Simulation summary

## ZrHfO4 (No. 4), As substitutional on O (AsO), ordered alloy, lattice site 2a, coordination shell Zr ×2, Hf ×1, O ×1 at avg. 2.21 Å
r2SCAN results
As local moment for q = 0 (PAW sphere): 0.35 μ_B

## wurtzite BeO (No. 186), As substitutional on O (AsO)
r2SCAN results
remark: the spin is unsure
As local moment for q = +3 (PAW sphere): 0.82 μ_B
As local moment for q = +2 (PAW sphere): 1.20 μ_B
As local moment for q = +1 (PAW sphere): 0.78 μ_B
As local moment for q = 0 (PAW sphere): 0.38 μ_B

## alpha-AlF3 (R-3c), As on Al's site
r2SCAN results
As local moment for q = -3 (PAW sphere): 0.42 μ_B